crystal	system	theory	isotropic ¹⁴N hyperfine coupling a [MHz]	axial ¹⁴N hyperfine coupling b (A∥ = a + 2b) [MHz]	quadrupole coupling eQVzz/h of ¹⁴N [MHz]	net spin on the atom (in its Voronoi cell) [electrons]
β-silicon nitride	point defect V_N, charge 0, spin 1/2, on the N site with 3 Si at a mean 1.73 Å, about Cs symmetry, nucleus: N with 3 Si at 1.73 to 1.74 Å, 1.74 Å from the atom with the most spin, mean of 2 alike	DD-PBE0 on HSE06 geometries	17.8	2.27	-2.29	0.046